First-principles data

BEEF-vdW predicts that PSe$_{2}$S$_{3}$F (space group P1) (remark: doubtful: it relaxed to a cell whose proportions differ from the given one's by over 8%) has a formation enthalpy of -0.41 eV atom⁻¹. LDA gives Ta2NiAl3 (space group P63/mmc) a formation enthalpy of -0.48 eV atom⁻¹. mBEEF gives BaHgBiH (space group P4/nmm) a formation enthalpy of -0.53 eV atom⁻¹. RPA@r²SCAN gives hafnium zirconium oxide (HfZrO) (space group P3m1) a formation enthalpy of -1.86 eV atom⁻¹. LDA gives NbTaWMo intermetallic (space group Pmmm) (remark: doubtful: it includes the strain energy of another functional's geometry) a formation enthalpy of -0.10 eV atom⁻¹. PBEsol gives AuAg$_{4}$Sn intermetallic (space group C2/m) a formation enthalpy of -0.05 eV atom⁻¹. Experimentally, WSi2 (I4/mmm) has a formation enthalpy of -91.8 kJ/mol. LDA predicts that hexagonal WSi2 (space group P6222) (remark: doubtful: it includes the strain energy of another functional's geometry) has a formation enthalpy of -0.37 eV atom⁻¹. PBEsol predicts that Zr$_{2}$RuRh intermetallic (space group Fm$\bar{3}$m) has a formation enthalpy of -0.68 eV atom⁻¹. PBEsol gives lanthanum rhodium platinum boride (LaRh$_{2}$PtB) (space group P4/mmm) a formation enthalpy of -0.74 eV atom⁻¹. PBEsol predicts that AlAgSSe (space group I2$_{1}$2$_{1}$2$_{1}$) has a formation enthalpy of -0.67 eV atom⁻¹. PBEsol gives Mg3Y6Al2In (space group Immm) a formation enthalpy of -0.34 eV atom⁻¹. SevenNet-0 (machine-learned potential) predicts that TiSi$_{3}$C$_{4}$ (space group P$\bar{4}$m2) has a formation enthalpy of -0.26 eV atom⁻¹. rMS-RPBEl gives indium gallium antimonide (InGa$_{5}$Sb$_{6}$) (space group R3) a formation enthalpy of -0.12 eV atom⁻¹. PET-OMAD-S (machine-learned potential) gives TaMoSi (space group P-62m) a formation enthalpy of -0.59 eV atom⁻¹. PBEsol gives BaSrPt2Ga2 (space group P-3m1) a formation enthalpy of -0.76 eV atom⁻¹. rVV10 predicts that ScBr$_{2}$I (space group C2/m) (remark: doubtful: it relaxed to a cell whose proportions differ from the given one's by over 8%) has a formation enthalpy of -1.56 eV atom⁻¹. PBEsol gives Hg2InAlBr4 (space group Cm) a formation enthalpy of -0.78 eV atom⁻¹. When SiO2 (alpha quartz, P3121) is measured, the formation enthalpy is -910.7 kJ/mol (single crystal, 298.15 K). PBEsol gives β-cristobalite silicon(IV) oxide (space group I$\bar{4}$2d) a formation enthalpy of -2.89 eV atom⁻¹. r²SCAN+D3(BJ) predicts that cesium rubidium lanthanum oxide (CsRbLa$_{2}$O$_{4}$) (space group P$\bar{6}$m2) has a formation enthalpy of -2.86 eV atom⁻¹. PET-OMat-S (machine-learned potential) predicts that KCd2GaSe4 (space group I-4) has a formation enthalpy of -0.67 eV atom⁻¹. r2SCAN predicts that InGaAl2Sb4 (space group Cm, #8) has a formation enthalpy of -0.24 eV atom⁻¹. PBEsol predicts that yttrium gallium oxide (YGaO$_{3}$) (space group R$\bar{3}$c) has a formation enthalpy of -2.75 eV atom⁻¹. r²SCAN+rVV10 predicts that Sc$_{3}$Zr intermetallic (space group Cmmm) (remark: doubtful: it includes the strain energy of another functional's geometry) has a formation enthalpy of 0.06 eV atom⁻¹. r²SCAN+SOC predicts that Ga2Al2P3As (space group Pmm2) (remark: doubtful: it includes the strain energy of another functional's geometry) has a formation enthalpy of -0.60 eV atom⁻¹.